First-principles data

crystal & system & method & m_loc (solute) [Bohr magnetons] & difference in total spin moment between the defective and perfect supercells, M(defect) − M(perfect) [Bohr magnetons] \\
\hline
fcc Co & rhodium substitutional (Rh_{Co}) & DFT (PBEsol) & 0.6 & -0.8 \\